C$_{12}$H$_{16}$CaCl$_{2}$N$_{4}$O$_{4}$ (space group C2/c) | r2SCAN+rVV10 | effective mass of holes at 12° to the a-axis: 15 mₑ | hole effective mass m$_{h}$* at 12° from the (001) normal: 36 mₑ
Bi3InMo2O12 (space group C2/c) | r2SCAN meta-GGA | hole effective mass perpendicular to the ab plane: 1.9 mₑ | effective hole mass parallel to a: 4.2 mₑ | effective mass of holes in the b direction: 10 mₑ
CrVO$_{4}$ (chromium(III) vanadate) (space group Pmn2$_{1}$) | r2SCAN+U | effective hole mass parallel to a: 1.7 mₑ | hole effective mass along the c axis: 2.0 mₑ | effective mass of holes in the b direction: 2.5 mₑ
Rb$_{2}$KTlF$_{4}$ (space group P2/m) | r2SCAN meta-GGA | effective mass of holes in the b direction: 1.7 mₑ | effective mass of holes in the [10$\bar{1}$] direction: 4.4 mₑ | effective mass of holes in the [101] direction: 14 mₑ
KScPuCl$_{6}$ (space group P$\bar{3}$1c) | r2SCAN+rVV10 | m$_{h}$ (∥ ab): 23 mₑ
Rb3MnBr5 (space group I4/mcm) | r2SCAN+U+rVV10 | m$_{h}$ (∥ ab): 7.0 mₑ | hole effective mass along the c axis: 7.0 mₑ
SrLaAgS$_{3}$ (space group Pnma) | r2SCAN meta-GGA | hole effective mass along the c axis: 0.55 mₑ | effective mass of holes in the b direction: 1.2 mₑ | effective hole mass parallel to a: 1.5 mₑ
CsFeGaF$_{6}$ (space group C2) | r2SCAN+U | effective hole mass parallel to a: 32 mₑ